Simulation summary

[r²SCAN with HSE06 band edges + a polaron self-interaction correction] ordered Mg0.125Zn0.875Se [F-43m], gold-for-zinc substitution, an ordered alloy, on the 4b site with 4 Se neighbours at a mean 2.47 Å (remark: spin-orbit coupling matters here, and is left out; less sure for a partly filled d or f shell; may be too deep; the host's gap may be too narrow; this method missed its lab check): (0/−) level relative to the valence band maximum = 1.09 eV, (0/−) level's depth below the conduction band minimum = 1.40 eV
[r²SCAN with HSE06 band edges] hafnon (hafnium silicate), copper-for-silicon substitution (remark: less sure for a partly filled d or f shell; the host's gap may be too narrow; this method missed its lab check): (+/0) level relative to the valence band maximum = 0.61 eV, (+/0) level's depth below the conduction band minimum = 6.64 eV, (0/−) level relative to the valence band maximum = 1.70 eV, (0/−) level's depth below the conduction band minimum = 5.54 eV, (−/2−) level relative to the valence band maximum = 3.21 eV, (−/2−) level's depth below the conduction band minimum = 4.03 eV
[DD-r²SCAN] zirconium silicate (ZrSiO4) [I41/amd], oxygen-site vacancy, net spin 0 μB at charge +2 and 1 μB at charge +1 (remark: one charge is never the lowest (negative U)): (2+/+) level relative to the valence band maximum = 4.32 eV, (2+/+) level's depth below the conduction band minimum = 3.36 eV
[r²SCAN with HSE06 band edges] hafnium oxide (HfO2) [Pca21], iron-for-hafnium substitution (remark: less sure for a partly filled d or f shell; the host's gap may be too narrow; this method missed its lab check): (−/2−) level relative to the valence band maximum = 3.60 eV, (−/2−) level's depth below the conduction band minimum = 2.48 eV
[DD-r²SCAN] 4H-SiC [P63mc], Mg on Si's site next to interstitial O, in its lowest form at each charge (remark: not checked against measurements): (0/−) level relative to the valence band maximum = 0.93 eV, pressure coefficient of the (0/-1) transition level relative to the valence band maximum = 6 meV/GPa, pressure coefficient of the (0/-1) transition level relative to the conduction band, as depth below the CBM = -3 meV/GPa
[DFT (r2SCAN)] β-silicon nitride, carbon–vacancy complex (C_Si–V_N), on the N site with 3 Si neighbours at a mean 1.73 Å, net spin 1 μB at charge 0 and 0 μB at charge -1, in a metastable form at charge -1 (remark: this method missed its lab check): (0/−) level relative to the valence band maximum = 3.37 eV, (0/−) level's depth below the conduction band minimum = 1.62 eV
[r²SCAN with HSE06 band edges] ordered Hf0.5Zr0.5O2 [P21], selenium-for-oxygen substitution, an ordered alloy, on the 2a site with 2 Zr + 1 Hf + 1 O neighbours at a mean 2.21 Å (remark: an unsure finite-size correction; the host's gap may be too narrow): (4+/2+) level relative to the valence band maximum = 1.27 eV, (4+/2+) level's depth below the conduction band minimum = 4.43 eV
[DD-r²SCAN] silicon (Si), platinum–lithium complex (Pt_Si–Li_i), net spin 1 μB at charge 0 and 2 μB at charge -1 (remark: the spin is unsure): (0/−) level relative to the valence band maximum = 0.86 eV, (0/−) level's depth below the conduction band minimum = 0.28 eV
[DFT (r2SCAN)] bixbyite In2O3 [Ia-3], Sn on In's site next to a vacancy of O, on the In site with 6 O neighbours at a mean 2.19 Å, net spin 1 μB at charge +2 and 0 μB at charge +1 (remark: one charge is never the lowest (negative U); the pair isn't bound at some charges; this method missed its lab check): (2+/+) level relative to the valence band maximum = 1.29 eV, (2+/+) level's depth below the conduction band minimum = 0.38 eV
[DD-r²SCAN] sapphire (alumina), carbon–lanthanum complex (C_O–La_Al), in its lowest form at each charge (remark: its two charges lie on unlike sites or axes; not checked against measurements): (0/−) level relative to the valence band maximum = 5.43 eV, pressure coefficient of the (0/-1) transition level relative to the valence band maximum = 16 meV/GPa, pressure coefficient of the (0/-1) transition level relative to the conduction band, as depth below the CBM = 34 meV/GPa
[DFT (r2SCAN)] beta-Ga2O3 [C2/m], F on O's site next to a vacancy of Ga, on the Ga site with 4 O neighbours at a mean 1.84 Å and the O site with 3 Ga neighbours at a mean 1.91 Å, net spin 3 μB at charge +1 and 2 μB at charge 0, in a metastable form at charge 0 (remark: the spin is unsure; this method missed its lab check): (+/0) level relative to the valence band maximum = 0.32 eV, (+/0) level's depth below the conduction band minimum = 2.71 eV
[hybrid DFT (HSE06)] C-type dysprosium oxide, phosphorus-for-oxygen substitution (remark: an unsure finite-size correction; the host's gap may be too narrow; not checked against measurements; 4f levels left out): (7+/5+) level relative to the valence band maximum = 1.13 eV, (7+/5+) level's depth below the conduction band minimum = 4.33 eV
[hybrid DFT (HSE06)] ordered GeSe0.75S0.25 [P-1], rhodium-for-germanium substitution, an ordered alloy, on the 2i site with 1 S + 2 Se neighbours at a mean 2.53 Å (remark: less sure for a partly filled d or f shell; a lower state may be missing): (+/0) level relative to the valence band maximum = 0.36 eV, (+/0) level's depth below the conduction band minimum = 1.10 eV
[DFT (r2SCAN)] Si2N2O [Cmc21], Ni on Si's site, net spin 5 μB at charge +1 and 4 μB at charge 0 (remark: the spin is unsure; one charge would lose its carrier to a band; this method missed its lab check): (+/0) level relative to the valence band maximum = -0.07 eV, (+/0) level's depth below the conduction band minimum = 5.70 eV
[r²SCAN+rVV10] freestanding monolayer h-BN with Zr substituted at the B site (remark: the electrons may not be bound; such values missed their lab check): (0/−) level relative to the valence band maximum = 4.83 eV, defect level ε(0/-1) with respect to the vacuum level = -1.21 eV
[hybrid DFT (HSE06)] anatase titanium dioxide [I41/amd], nitrogen-for-oxygen substitution, net spin 0 μB at charge +7 and 1 μB at charge +6 (remark: it has rearranged away from the named sites; the same atoms are lower as another defect; one charge is never the lowest (negative U); an unsure charge correction): (7+/6+) level relative to the valence band maximum = 1.96 eV, (7+/6+) level's depth below the conduction band minimum = 1.72 eV
[DD-RSH-CAM] rhombohedral LaAlO3 [R-3c], Au on La's site (remark: spin-orbit coupling matters here, and is left out; less sure for a partly filled d or f shell; r2SCAN misplaces the host's 4f levels; a lower state may be missing; the host's gap may be too wide): (+/0) level relative to the valence band maximum = 1.28 eV, (+/0) level's depth below the conduction band minimum = 5.14 eV, (0/2−) level relative to the valence band maximum = 2.22 eV, (0/2−) level's depth below the conduction band minimum = 4.20 eV
[r²SCAN+rVV10 on r²SCAN geometries] an extra Ir atom in amorphous SiO2 with one OH group to six Si, mean over cells' lowest sites (remark: not checked against measurements; the glass is a bond-switching model; inside a band): (3+/2+) level relative to the valence band maximum = -0.42 eV
[rev-vdW-DF2] adatom of Ni on free-standing puckered monolayer GeS (remark: an unsure charge correction; such values missed their lab check): (−/2−) level relative to the valence band maximum = 1.62 eV, (−/2−) level's depth below the conduction band minimum = 0.03 eV, defect level ε(-1/-2) with respect to the vacuum level = -3.53 eV
[DD-PBE0 on r²SCAN geometries] interstitial Ti in a-SiCN:H with 39 at.% H, mean over cells' lowest sites (remark: not checked against measurements; the glass is a bond-switching model; this method may prefer other sites): (3+/2+) level relative to the valence band maximum = 0.77 eV, (2+/+) level relative to the valence band maximum = 1.64 eV
[DFT (r2SCAN)] zinc-blende GaAs [F-43m], S on As's site next to a vacancy of As, net spin 0 μB at charge +2 and 1 μB at charge +1 (remark: one charge is never the lowest (negative U); the pair isn't bound at some charges; this method missed its lab check): (2+/+) level relative to the valence band maximum = 0.30 eV, (2+/+) level's depth below the conduction band minimum = 0.66 eV
[HSE06 on r²SCAN geometries] single interstitial W atom in a-HfO2, mean over cells' lowest sites (remark: not checked against measurements; a learned potential made the glass; an electronic state is unsure): (5+/4+) level relative to the valence band maximum = 3.08 eV, (4+/2+) level relative to the valence band maximum = 3.53 eV
[hybrid DFT (HSE06)] rutile MgF2 [P42/mnm], interstitial Fe (remark: a lower state may be missing; less sure for a partly filled d or f shell; the host's gap may be too narrow; this method missed its lab check): (3+/2+) level relative to the valence band maximum = 2.51 eV, (3+/2+) level's depth below the conduction band minimum = 6.96 eV, (2+/+) level relative to the valence band maximum = 6.08 eV, (2+/+) level's depth below the conduction band minimum = 3.39 eV
[r²SCAN+rVV10 on r²SCAN geometries] single interstitial La atom in a-MgAl2O4, mean over cells' lowest sites (remark: not checked against measurements; a learned potential made the glass; charge or spin leaves the guest in some cells; a charge between them is left out, as it didn't stay on the guest): (3+/+) level relative to the valence band maximum = 3.33 eV